InNbTiV [F-43m] was studied in r2SCAN, where its bulk modulus K equals 124 GPa.
Within r2SCAN, C2Cr3Mg2O12Sc [P1] is found to have a bulk modulus K of 118 GPa.
Within r2SCAN, Zn6TcO8 [Fm-3m] is found to have a bulk modulus K of 161 GPa.
Co2HMg2 [P4/mmm] was studied in r2SCAN, where its bulk modulus K equals 85 GPa.
Mg5Ni2O8Ru [I4/mmm] was studied in r2SCAN, where its bulk modulus K equals 189 GPa.
Within r2SCAN+rVV10, Cs4Pb8Sn [I4mm] is found to have a bulk modulus K of 12 GPa.
Within PBEsol, Ti2VRu6Ge3 [I4/mmm] is found to have a bulk modulus K of 256 GPa.
TiFeAl [Cmcm] was studied in r2SCAN, where its bulk modulus K equals 129 GPa.
Cu2Ta4O11 [C2/c] was studied in r2SCAN, where its bulk modulus K equals 195 GPa.
Within r2SCAN+rVV10, V2Se9 [C2/c] is found to have a bulk modulus K of 20 GPa.
Au3Cs2 [Immm] was studied in r2SCAN, where its bulk modulus K equals 33 GPa.
Ca2PbTe3 [P4/nmm] was studied in r2SCAN+rVV10, where its bulk modulus K equals 43 GPa.
lithium indium diselenide [R-3m] was studied in r2SCAN+rVV10, where its bulk modulus K equals 48 GPa.
Within r2SCAN+U, AlCrO4Zn [Imma] is found to have a bulk modulus K of 205 GPa.
Mn3MoO6 [R-3] was studied in r2SCAN+U, where its bulk modulus K equals 135 GPa.
FeTiO3F [Pc] was studied in r2SCAN+U, where its bulk modulus K equals 178 GPa.